Calculated properties

gas-phase dissociation CuCp(thf)⁻ (in loosely held pieces) → Cu(thf) + Cp⁻, thf: tetrahydrofuran / ωB97M-V//ωB97X-D3(BJ) (remark: not checked against measurements; the ion is at best metastable; a dipole-bound anion wouldn't show in this basis) / dissociation energy at 0 K 1.28 eV